Calculated properties

Crystal  Symmetry  Case  Functional  Result
Ta2C  P-3m1  point defect H_i, alternative low-energy configuration, H coordinated to 6 Ta and 2 C, 2.17 Å from the closest Ta site of the defect-free lattice  DFT (r2SCAN)  shortest hydrogen-tantalum distance 2.19 Å; shortest hydrogen-carbon distance 2.50 Å
TaN  P-6m2  point defect H_i, lowest-energy site, H coordinated by 3 Ta and 6 N  DFT (r2SCAN)  shortest hydrogen-tantalum distance 1.77 Å; shortest hydrogen-nitrogen distance 2.25 Å; shortest distance from H to any Ta site of the undistorted host lattice 1.70 Å